Computed values

ordered Rb0.5K0.5PF4 (C2), on the lattice of RbKAs2F8 / HISS+SOC / computed band gap E_g 6.95 eV
WTi5C4Si2 (P3m1) / SevenNet-l3i5 (machine-learned potential) / mean atomic volume 12.1 Å^3/atom
Sr2Ge (strontium germanide) (Fm-3m) / DFT-r2SCAN / lattice parameter along the a axis 7.648 Å / density 3.680 g/cm^3 / mean distance to the closest neighbouring atom 3.312 Å / minimum distance from Ge to its nearest neighbors 3.312 Å / distance from Ge to its farthest first-shell neighbor 3.312 Å
SrNiH6 (strontium nickel hydride) (R-3m) / DFT-HSE06 / computed band gap E_g 2.97 eV
GaAl3N4 (P-4m2), -3.6% biaxial strain in the (001) plane, other dimensions held / OFR2 / energy difference ΔE with respect to the unstrained lattice 42.56 meV/atom / average in-plane stress (tensile positive) -18.61 GPa
ordered NiSe0.25Te0.75 (R3m) / DFT-r2SCAN / density 6.730 g/cm^3 / mean distance to the closest neighbouring atom 2.381 Å / lattice parameter along the a axis 3.923 Å / cell length c 38.69 Å / average distance from the Ni site to its 4 nearest neighbors 2.415 Å
YZn3Ru2 intermetallic (Cmmm), on the lattice of YZn3Co2 / DFT-r2SCAN / mean distance to the closest neighbouring atom 2.563 Å / average distance from the Ru site to its 8 nearest neighbors 2.517 Å
AuPS2 (Pm) / RPA@r2SCAN / heat of formation -0.18 eV atom⁻¹
HfTa3C2N2 (P3m1) / DFT-HSE06 / DOS near E_F (about ±0.2 eV) 0.281 states/eV per atom
K2TlInO4 (potassium thallium indium oxide) (P2/m) / DFT-PBEsol / softest optical mode frequency at q = 0 (negative if unstable) 93.05 cm⁻¹ / mean high-frequency relative permittivity 4.481 / zero-frequency electronic refractive index (directional average) 2.117
Ca3In2Al intermetallic (Cmmm) / PET-MAD-S 1.6 (machine-learned potential) (remark: without LO-TO splitting) / highest phonon wavenumber at q = 0 (without LO–TO splitting) 214 cm⁻¹
HfTaV2C4 (hafnium tantalum vanadium carbide) (Cmmm) / SevenNet-l3i5 (machine-learned potential) / softest optical mode frequency at q = 0 (negative if unstable) 80.25 cm⁻¹
ZrO2 (Pca21), +1% biaxial strain in the (010) plane, other dimensions held / DFT-r2SCAN / softest optical mode frequency at q = 0 (negative if unstable) 117.4 cm⁻¹ / mean high-frequency relative permittivity 5.025 / zero-frequency electronic refractive index (directional average) 2.242 [lab value: unstrained ZrO2 (phase not stated): electronic permittivity = 4.8 (from refractive index squared), refractive index = 2.19 (average index)]
Pt2CuAl3 intermetallic (P-3m1) / DFT-PBEsol / ρ(300 K) 13.3 μΩ·cm
ordered GaP0.875As0.125 (R3m), on the lattice of Al8P7As / DFT-HSE06 / computed band gap E_g 2.05 eV
YHf2 intermetallic (R-3m) / DFT-PBEsol / in-plane ρ_0 × λ (⊥ c) 10.89 10⁻¹⁶ Ω m² / ρλ along the c-axis 14.51 10⁻¹⁶ Ω m² / ν_VRH 0.284 / longitudinal wave velocity of the polycrystalline aggregate 3.539 km/s / S-wave velocity of the polycrystalline material 1.945 km/s / Θ_D (elastic) 223.3 K